DFT results

CoCd2 [Fddd] was studied in PET-OMat-S (machine-learned potential), where its volume equals 18 Å³ per atom.